Computed values

Compound, Symmetry, Method, Field gradient Vzz (Zr) [×10²¹ V/m²], Field gradient's asymmetry (Zr), Quadrupole coupling size (Zr) [MHz], Highest NQR line (Zr) [MHz]
monoclinic Zr2Nb3Ge4, P2_1/c, DFT-r2SCAN, 2.88, 0.36, 12.3, 3.59